Computed values

formula  symmetry  case  theory  calculated band gap [eV]
SrRu2GeAs  I4mm  +1% biaxial strain in the (001) plane  HISS  0.0
YAuSe2  C2/m  -  DSH  2.8
YWN3  R3c  -  HSE06  2.5
SnPbAuI7  P1  -  HSE06  1.4
Sr2Pt2Sn  Immm  -  HSE06  0.0
Ti2Nb3CN4  P-6m2  -  PBEsol+SOC  0.0
HgSiF6  R-3  -  HSE06  5.3
Nb2Zr2C3  R3m  -  rev-vdW-DF2  0.0